DFT results

Crystal  Symmetry  System  Method  Remark  Result
amorphous In-Ga-Zn-O (In:Ga:Zn = 4:1:1)  -  O atom (bonded to 3 In and 1 Zn; 3.84 Å from the defect) at interstitial H (charge -1; as H on metal; nearest metals In at 1.8 Å, Zn at 2.1 Å, In at 2.6 Å, Zn at 2.8 Å and In at 3.0 Å)  r2SCAN  not checked against measurements; a learned potential made the glass; usually not the lowest form at this charge; without the cell's charged background, about 0.2 eV higher per unit of positive charge; with the core hole its sign may differ  initial-state O 1s binding-energy shift (relative to its element's mean in the defect-free film) 0.07 eV; initial-state O 1s binding-energy shift (relative to the same atom without the defect) -0.04 eV
HfO₂(-111) (monoclinic, hydroxylated, 2.3 terminal OH nm⁻² + 2.3 bridging OH nm⁻²)  -  C atom (bonded to 3 H and C) of intact adsorbed BuPO3H2, surface coverage 0.76 nm⁻²  r2SCAN+rVV10  at best metastable, as a reacted form is lower  shortest bond length C-H 1.09 Å; longest bond length C-H 1.10 Å; bond length C-C 1.52 Å; height above the adsorbate-free surface's top heavy atom 1.9 Å
gas-phase electron-impact dissociative ionization SnH₂Cl + e⁻ → SnHCl⁺ (rearranged) + H + 2e⁻  -  -  r2SCAN-D4//ωB97X-D3(BJ)  not checked against measurements  thermochemical threshold energy at 0 K 10.29 eV
NH* dissociation to H* and N* on the Al/Ni-terminated NiAl(110) surface  -  -  harmonic transition-state theory on r2SCAN+rVV10//rev-vdW-DF2  the same calculation in rev-vdW-DF2 missed its lab check on barriers  log10 of the forward rate constant in s⁻¹ (200 °C) -3.9; log10 of the forward rate constant in s⁻¹ (300 °C) -0.8; log10 of the forward rate constant in s⁻¹ (400 °C) 1.3; log10 of the backward rate constant in s⁻¹ (300 °C, per site at unit coverages) 0.7
isolated neutral Cr–Rb atom pair  -  lowest electronic state found, unrestricted calculation  scalar-relativistic LDA  unlike r2SCAN's  net number of unpaired spins (0.35 Å apart) 1; net number of unpaired spins (0.5 Å apart) 1; net number of unpaired spins (1.5 Å apart) 3; net number of unpaired spins (1.6 Å apart) 3
gas-phase dissociative electron attachment e⁻ + Te(SMe)2 → Te(SMe) + SMe⁻  -  -  ωB97M-V//ωB97X-D3(BJ)  not checked against measurements  thermochemical threshold energy at 0 K 0.30 eV
amorphous gallium-zinc oxide (1:2 Ga:Zn)  -  O atom (bonded to 4 Zn; 3.04 Å from the defect) at interstitial H (charge -1; as H on metal; nearest metals Zn at 1.7 Å, Zn at 1.7 Å, Zn at 2.8 Å, Ga at 2.8 Å and Zn at 3.1 Å)  r2SCAN  not checked against measurements; a learned potential made the glass; usually not the lowest form at this charge; without the cell's charged background, about 0.2 eV higher per unit of positive charge; with the core hole its sign may differ  initial-state O 1s binding-energy shift (relative to its element's mean in the defect-free film) -0.12 eV; initial-state O 1s binding-energy shift (relative to the same atom without the defect) -0.24 eV
Al₃Sc  Pm-3m  Ge dopant on an Al site  r2SCAN  -  relaxation volume (216-site supercell) -0.7 Å³; distance from the defect atom to the nearest Sc atom 2.84 Å; Bader charge of the Ge defect atom -1.45 e
Lu-Ta co-doped m-HfO₂ (P21/c), 3.12 cat% Lu and 3.12 cat% Ta  -  zero stress, one Hf₃₀LuTaO₆₄ special quasirandom structure (SQS)  r2SCAN  -  mean static permittivity (at fixed strain) 17.9; lowest principal static permittivity (at fixed strain) 14.7; middle principal static permittivity (at fixed strain) 18.5; highest principal static permittivity (at fixed strain) 20.4
Ge(100)-2×1:H, with a single H on every dimer atom  -  reaction Ge-H* + GeCl4 → Ge-Cl* + GeHCl3, 1.28 nm² supercell, gas pressure 10 Pa  transition-state theory on HSE06-D3(BJ)//r2SCAN+rVV10  not checked against measurements; with estimated vibrations  log10 of the rate constant of desorption of the gaseous product in s⁻¹ (250 °C) 12.8
wz-GaN:Zn,Hf with 4.17% Zn and 4.17% Hf as percentages of all cation sites  -  zero stress, one Ga₄₄Zn₂Hf₂N₄₈ special quasirandom structure (SQS)  PBEsol  the same calculation in r2SCAN+rVV10 missed its lab check  optical permittivity perpendicular to c 5.98; optical permittivity along c 6.20
gas-phase reaction HfCp(NMe2)3 + NH3 → HfCp(NH2)(NMe2)2 + HNMe2  -  -  ωB97M-V//PBE0-D3(BJ)  not checked against measurements  reaction enthalpy at 298 K -0.9 kJ/mol; Gibbs energy of reaction at 298 K and 1 bar -8 kJ/mol; Gibbs energy of reaction at 500 K and 1 bar -15 kJ/mol; Gibbs energy of reaction at 700 K and 1 bar -22 kJ/mol